Computed values

[r2SCAN] HfO4V (P2/c, No. 13): crystal density = 7.92 g/cm³, E_hull (compound itself excluded from the hull) = 25 meV per atom, crystal binding energy relative to isolated atoms = 6.93 eV atom⁻¹
[r2SCAN] Ag4Ge (I4/m): crystal density = 9.66 g/cm³, E_hull (compound itself excluded from the hull) = 113 meV per atom, crystal binding energy relative to isolated atoms = 2.96 eV atom⁻¹, electronic density of states at the Fermi level N(EF) = 0.32 per eV per atom
[r2SCAN] antiperovskite CdNNi3: crystal density = 9.04 g/cm³, E_hull (compound itself excluded from the hull) = -88 meV per atom, crystal binding energy relative to isolated atoms = 4.06 eV atom⁻¹, electronic density of states at the Fermi level N(EF) = 0.50 per eV per atom
[r2SCAN+rVV10] CdInSbTe (R3m, No. 160): theoretical VBM–CBM gap = 0.43 eV
[r2SCAN+rVV10] InLiSe4Sn (I-4, No. 82): E_form = -0.75 eV atom⁻¹
[r2SCAN] TiV3 (P4/nmm, No. 129): V/N = 14.7 A^3/atom
[HSE06] AgAsO4Sr (Pnma, No. 62): theoretical VBM–CBM gap = 3.20 eV
[r2SCAN+rVV10] Ba3O4Zn (R-3c, No. 167): E_form = -2.57 eV atom⁻¹